Simulation summary

Crystal, Symmetry, Method, Result
orthorhombic Ce2LiS4Tl, Cmcm, r2SCAN+rVV10, nearest-neighbour Li–S distance 2.38 angstrom; nearest-neighbour Ce–S distance 2.83 angstrom; nearest-neighbour Tl–S distance 3.21 angstrom
CdSiAs2, P-4m2, DFT (r2SCAN), nearest-neighbour Si–As distance 2.40 angstrom; nearest-neighbour Cd–As distance 2.61 angstrom
cubic BaF6Np, Fm-3m, DFT (r2SCAN), nearest-neighbour Np–F distance 2.17 angstrom; nearest-neighbour Ba–F distance 2.59 angstrom
monoclinic Br2IMnNa, P21/m, r2SCAN+U+rVV10, nearest-neighbour Mn–Br distance 2.61 angstrom; nearest-neighbour Na–Br distance 2.83 angstrom; nearest-neighbour Mn–I distance 2.97 angstrom
hexagonal At2Pb, P63mc, r2SCAN+rVV10, nearest-neighbour Pb–At distance 3.31 angstrom
monoclinic In2Se4SnU, P2/m, r2SCAN+rVV10, nearest-neighbour U–Se distance 2.80 angstrom; nearest-neighbour Sn–Se distance 2.98 angstrom; nearest-neighbour In–Se distance 3.16 angstrom
Co3O5F, P2/m, r2SCAN+U, nearest-neighbour Co–O distance 1.81 angstrom; nearest-neighbour Co–F distance 1.94 angstrom
tetragonal AgIn3Mg4, P4/mmm, DFT (r2SCAN), nearest-neighbour Mg–Ag distance 2.85 angstrom; nearest-neighbour Mg–In distance 3.15 angstrom
monoclinic Ga5La4Pt2, P2/m, DFT (r2SCAN), Ga–Ga nearest-neighbor distance 2.67 angstrom; nearest-neighbour Pt–Ga distance 2.70 angstrom; nearest-neighbour La–Pt distance 2.99 angstrom
tetragonal AgAs4La2Pt3, P-4m2, DFT (r2SCAN), nearest-neighbour Pt–As distance 2.49 angstrom; nearest-neighbour Ag–As distance 2.63 angstrom; nearest-neighbour La–As distance 3.32 angstrom
monoclinic PaRb3Te6V2, C2/m, r2SCAN+rVV10, nearest-neighbour V–Te distance 2.88 angstrom; nearest-neighbour Pa–Te distance 3.02 angstrom; nearest-neighbour Rb–Te distance 3.53 angstrom
monoclinic Fe5Te4, C2/m, DFT (r2SCAN), Fe–Fe nearest-neighbor distance 2.42 angstrom; nearest-neighbour Fe–Te distance 2.70 angstrom